First-principles data

Compound & Space group & Case & Functional & Surface energy [J/m^2] \\
\hline
ZnMg$_3$O$_4$ & Pmn2$_1$, orthorhombic & (100) surface & r2SCAN & 1.5 \\
SbCl5 & P63/mmc & (10-10) surface & r2SCAN+rVV10 & 0.1 \\
ThCo2B2 & I4/mmm & (116) surface, no spin & r2SCAN & 2.2 \\
Al$_4$SrO$_7$ & C2/c, monoclinic & (100) surface & r2SCAN & 1.2 \\
Y$_3$GeN$_2$ & P6$_3$/mmc, hexagonal & (10$\bar{1}$1) surface & r2SCAN & 1.3 \\
Sn$_2$Sc$_2$O$_7$ & P2$_1$/c, monoclinic & (111) surface & r2SCAN & 1.0 \\
CaAs2O6 & P-31m & (10-11) surface & r2SCAN & 0.9 \\
Y3NiGa10 & Pmmm & (010) surface, no spin & r2SCAN & 1.2 \\